Simulation summary

| Formula | Case | Theory | Remark | Result |
|---|---|---|---|---|
| aqueous-phase ligand exchange equilibrium [Ru(C6H5N3)(H2O)5]³⁺ + C6H5N3 ⇄ [Ru(C6H5N3)2(H2O)4]³⁺ + H2O | ligand, in any protonation state: benzotriazole | r2SCAN-D4/SMD//B3LYP-D4 with 12 explicit outer waters | the same calculation in ωB97M-V/SMD missed its lab check; the method's mean absolute error on like measurements is 2.9 log units; a structure keeps a stray imaginary mode | base-10 logarithm of the binding constant K at 25 °C 8.4 |
| the aqueous equilibrium [FeBr(H2O)5]²⁺ + Br⁻ ⇌ [FeBr2(H2O)4]⁺ + H2O | - | ωB97M-V/SMD//B3LYP-D4 with 12 explicit outer waters | this method missed its lab check; the method's mean absolute error on like measurements is 2.5 log units | base-10 logarithm of the binding constant K at 25 °C -1.7; standard reaction free energy ΔG° at 25 °C 9.8 kJ/mol |
| aqueous 1:1 reaction of [Ce(H2O)8]³⁺ with the H2P2O7²⁻ anion yielding [Ce(H2P2O7)(H2O)7]⁺ plus H2O | ligand, in any protonation state: pyrophosphate | LC-ωPBE-D3(BJ)/SMD//B3LYP-D4 with no outer waters | the same calculation in ωB97M-V/SMD missed its lab check; the method's mean absolute error on like measurements is 10.4 log units | base-10 logarithm of the binding constant K at 25 °C 13.7 |
| binding of Br⁻ to [Ru(H2O)6]²⁺ in aqueous solution to form [RuBr(H2O)5]⁺ and H2O | - | LC-ωPBE-D3(BJ)/SMD//B3LYP-D4 with no outer waters | the same calculation in ωB97M-V/SMD missed its lab check; the method's mean absolute error on like measurements is 10.4 log units | base-10 logarithm of the binding constant K at 25 °C 9.0 |
| conversion of aqueous [VO(H2O)5]²⁺ to [VO(H3SiO4)(H2O)4]⁺ by uptake of H3SiO4⁻ and loss of H2O | ligand, in any protonation state: silicate | r2SCAN-D4/SMD//B3LYP-D4 with 12 explicit outer waters | the same calculation in ωB97M-V/SMD missed its lab check; the method's mean absolute error on like measurements is 2.9 log units; a structure keeps a stray imaginary mode | base-10 logarithm of the binding constant K at 25 °C 8.3 |
| reaction [Ce(H2O)8]³⁺ + CHO2⁻ ⇌ [Ce(CHO2)(H2O)7]²⁺ + H2O in aqueous solution | ligand, in any protonation state: formate | PBE0-D3(BJ)/SMD//B3LYP-D4 with 12 explicit outer waters | the same calculation in ωB97M-V/SMD missed its lab check; the method's mean absolute error on like measurements is 3.3 log units | base-10 logarithm of the binding constant K at 25 °C 2.1 |
| the aqueous equilibrium [Bi(H2O)8]³⁺ + Br⁻ ⇌ [BiBr(H2O)7]²⁺ + H2O | - | r2SCAN-D4/SMD//B3LYP-D4 with no outer waters | the same calculation in ωB97M-V/SMD missed its lab check; the method's mean absolute error on like measurements is 10.1 log units | base-10 logarithm of the binding constant K at 25 °C 9.5 |
| aqueous-phase ligand exchange equilibrium [Cr(NH2OH)(H2O)5]³⁺ + NH2OH ⇄ [Cr(NH2OH)2(H2O)4]³⁺ + H2O | ligand, in any protonation state: hydroxylamine | LC-ωPBE-D3(BJ)/SMD//B3LYP-D4 with no outer waters | the same calculation in ωB97M-V/SMD missed its lab check; the method's mean absolute error on like measurements is 10.4 log units | base-10 logarithm of the binding constant K at 25 °C 7.6 |
| aqueous-phase ligand exchange equilibrium [Bi(NH3)2(H2O)6]³⁺ + NH3 ⇄ [Bi(NH3)3(H2O)5]³⁺ + H2O | - | ωB97M-V/SMD//B3LYP-D4 with 12 explicit outer waters plus a DLPNO-CCSD(T) correction found without them | the same calculation in ωB97M-V/SMD missed its lab check; the method's mean absolute error on like measurements is 2.3 log units | base-10 logarithm of the binding constant K at 25 °C 2.3 |
| [Co(C3H4N2)2(H2O)4]²⁺(aq) + C3H4N2(aq) ⇌ [Co(C3H4N2)3(H2O)3]²⁺(aq) + H2O | ligand, in any protonation state: imidazole | r2SCAN-D4/SMD//B3LYP-D4 with no outer waters | the same calculation in ωB97M-V/SMD missed its lab check; the method's mean absolute error on like measurements is 10.1 log units | base-10 logarithm of the binding constant K at 25 °C 1.4 |
| reaction [Fe(C2H4NO2)2(H2O)2]⁺ + C2H4NO2⁻ ⇌ [Fe(C2H4NO2)3] + 2 H2O in aqueous solution | ligand, in any protonation state: glycinate | ωB97M-V/SMD//B3LYP-D4 with no outer waters | this method missed its lab check; the method's mean absolute error on like measurements is 9.3 log units | base-10 logarithm of the binding constant K at 25 °C 16.2; standard reaction free energy ΔG° at 25 °C -92.4 kJ/mol |
| aqueous equilibrium [Ag(C2H4NO2)(H2O)3] + C2H4NO2⁻ ⇌ [Ag(C2H4NO2)2]⁻ + 3 H2O | ligand, in any protonation state: glycinate | r2SCAN-D4/SMD//B3LYP-D4 with no outer waters | the same calculation in ωB97M-V/SMD missed its lab check; the method's mean absolute error on like measurements is 10.1 log units | base-10 logarithm of the binding constant K at 25 °C 9.4 |